Calculated properties

With r²SCAN, we obtain for the ZnBa$_{3}$O$_{4}$ (100) surface (space group Pmc2$_{1}$) an E$_{surf}$ of 0.53 J/m2.